Q: What does LDA give for γ-InSe (uniaxial [0001] strain of -3%)?
A: The energy relative to the unstrained cell is 3.433 meV/atom and the uniaxial stress, positive in tension is -1.191 GPa.